{"formula": "pair of neutral Rb and Ru atoms in vacuum", "case": "lowest state identified, atoms colliding head-on, vs. initial relative kinetic energy", "xc": "scalar-relativistic Hartree-Fock", "remark": "not checked against measurements", "minimum internuclear distance at a collision energy of 1000 eV [angstrom]": 0.655, "minimum internuclear distance at a collision energy of 3000 eV [angstrom]": 0.4672}
{"formula": "solute S atom at the (111) pure twist boundary (Σ7 CSL) in fcc Cu", "case": "1 solute atom per 1.16 nm²", "xc": "DFT (PBEsol)", "remark": "only its sign in r2SCAN was checked against measurements", "change in ideal work of separation per segregant atom, Rice-Wang thermodynamic model, segregant remaining at its as-fractured site (negative if embrittling) [eV]": -0.87}
{"formula": "Ga-Zn-O in the amorphous phase (Ga:Zn at. ratio 5:1)", "case": "H atom (neighbours Ga at 1.63 Å (which has 2 O), Ga at 1.70 Å (5 O); nearest O at 2.37 and 2.51 Å) at an O vacancy holding one H (charge -1; as H on metal; the missing O was bonded to 3 Ga; nearest metals Ga at 1.3 Å, Ga at 2.0 Å, Ga at 2.4 Å, Ga at 3.0 Å and Ga at 3.5 Å)", "xc": "HSE06 on r2SCAN geometries", "remark": "such values missed their lab check, which had only other elements; a learned potential made the glass; metals trap two of the electrons, and in HSE06 such forms are almost never as stable as charge +1", "²H C_Q [MHz]": 0.110, "asymmetry parameter of the nuclear quadrupole interaction": 0.09}
{"formula": "NH(ads) + O(ads) → OH(ads) + N(ads) on Si-terminated NiSi2(111)", "xc": "harmonic transition-state theory on RPBE//rev-vdW-DF2", "remark": "a lower minimum than the products' lies just after the saddle", "log₁₀(k_−1/s⁻¹), reverse step, per site with θ = 1 for each reacting adsorbate, T = 300 °C": 11.8}
{"formula": "body-centred cubic Mo(110) / melt-quenched W5Si3 / body-centred cubic Mo(110) structure with a W5Si3 thickness near 10 Å", "case": "lowest-E of 3 small models, layers in order from the bottom up, parallel close-packed rows", "xc": "r2SCAN meta-GGA", "remark": "a learned potential made the glass; the film is partly ordered", "net charge per unit area of the bottom Mo from Bader analysis [e/nm²]": 1.3, "net Bader charge per unit area of the W5Si3 [e/nm²]": -2.7, "net sheet charge density of the upper Mo (Bader partitioning) [e/nm²]": 1.3}
{"formula": "non-crystalline SiO2 with an areal fluorine density of 4.1 atoms nm⁻²", "case": "reaction F* + RuO4 → RuO4F* (bound by one of its O in the place of that F), supercell area 1.45 nm², p_gas = 10 Pa", "xc": "transition-state theory on r2SCAN+rVV10", "remark": "this method missed its lab check on sticking probabilities; one patch of a glass that a learned potential made; the saddle may be that of another motion; the slab has a lower form; with estimated vibrations", "log10 of the attempt frequency for reaction from the adsorbed state in s⁻¹ at 250 °C": 11.1, "log k (base 10, k in s⁻¹) for the surface reaction from the adsorbed state at 250 °C": -3.2}
{"formula": "monoclinic (P21/c) ZrO2 with Gd on 6.25% of the cation sites and Nb on 6.25% of the cation sites", "case": "stress-free, one quasi-random Zr28Gd2Nb2O64 cell", "xc": "r2SCAN meta-GGA", "remark": "not checked against measurements", "mean electronic dielectric constant": 4.91}
{"formula": "wurtzite AlN with an Y cation site fraction of 8.33% and every dopant column along c fully occupied", "case": "variable-cell relaxation to zero stress, Al44Y4N48 supercell", "xc": "DFT-LDA", "remark": "the same calculation in HSE06 missed its lab check", "theoretical bandgap energy (counting any defect levels) [eV]": 4.00}